Computed values

| crystal | space group | case | method | DOS near EF (about ±0.4 eV) [states/eV per atom] |
|---|---|---|---|---|
| CaCu2O3 | Pmmn | - | MS-B86bl | 0.274 |
| Ga3Pt4SbSr2 | P-4m2, No. 115 | neutral vacant platinum site (VPt) (site 1 of 3), cell size N_atoms = 30 | SOGGA | 0.410 |